Q: What does r2SCAN on r2SCAN+rVV10 geometries give for a surface Mo atom (bonded to H, 2 O and 10 Mo; 1.1 Å below the adsorbate-free surface's top heavy atom) beside adsorbed atomic H on Mo(110) with half a monolayer of O adsorbed at three-fold hollows in a (2×1) pattern (areal coverage of 0.89 per square nanometer)?
A: The Bader effective charge of molybdenum in the ground state is 0.73 e and the Bader atomic charge q(Mo) in the core-hole final state, hole charge counted is 0.26 e.